RhIn2 (111) (space group Fm-3m), slab thickness = 7.2 Å by LDA+SOC -> density of states within about 0.2 eV of the Fermi level 0.635 states/eV per atom
In7GaAs6Sb2 (space group Pm) by PET-OMat-S (machine-learned potential) -> bulk modulus 45 GPa
Mg2HfTiO6 (space group R3) by N12 -> volume 10.5 Å³/atom
La5Ru2Sn (space group Fmmm), point defect O(i)^{0}, 32 atoms per supercell by HISS -> density of states within about 0.4 eV of the Fermi level 0.649 states/eV per atom
LaY3As4 (space group Cmmm) by N12 -> density of states within about 0.4 eV of the Fermi level 0.146 states/eV per atom
NbCoP (space group Pnma) by HSE06 hybrid DFT -> density of states within about 0.4 eV of the Fermi level 0.494 states/eV per atom
HfPd2Au (space group P4/mmm), (110) surface, 7.3 Å film by r2SCAN+SOC -> work function 4.60 eV
VNbW2O10 (space group P4mm), point defect Va(O)^{0} (next to 1 V), 28 atoms per supercell by HSE06 hybrid DFT -> calculated widest gap near the Fermi level 1.717 eV, calculated gap between filled and empty levels 0.942 eV, net spin moment of the cell 2 μB, largest spin moment on one atom 1.989 μB
LiTcF6 (space group Fm-3m), point defect Vac(Li)^{0}, 32 atoms per supercell by r2SCAN-L -> density of states within about 0.4 eV of the Fermi level 1.009 states/eV per atom
Ca2MgS3 (11-20) (space group P-3m1), slab thickness = 9.7 Å by r2SCAN+rVV10 -> surface energy 1.11 J/m2
BaFeO6I (space group P312) by PBEsol+DMFT (remark: not the ground state) -> calculated band gap 2.74 eV
Sc2ZnAl3 (space group Pmm2) by r2SCAN+rVV10 (remark: doubtful: it includes the strain energy of another functional's geometry) -> formation energy -0.51 eV/atom
Al6C3N2 (space group R-3m), vanadium substituting for aluminum (next to 1 N), 1 in every 24 substituted by PBEsol+DMFT -> largest lasting moment of a d shell in the paramagnet 2.247 μB, largest instantaneous moment of a d shell 2.576 μB
Mg4Au2In (space group R-3m), point defect Mg(i)^{0}, 28 atoms per supercell by HSE06 hybrid DFT -> density of states within about 0.4 eV of the Fermi level 0.264 states/eV per atom
Ca5VO6 (space group C2/m), point defect Va(O)^{0} (site 2 of 2), 36-atom host supercell, chemical potentials taken from the elemental phases by r2SCAN+D3(BJ) (remark: not the ground state; doubtful: it includes the strain energy of another functional's geometry) -> formation energy 7.04 eV
Cu3In (space group P63/mmc), point defect Hg(In), 1 in every 6 substituted by DFT-LDA -> density of states within about 0.4 eV of the Fermi level 0.322 states/eV per atom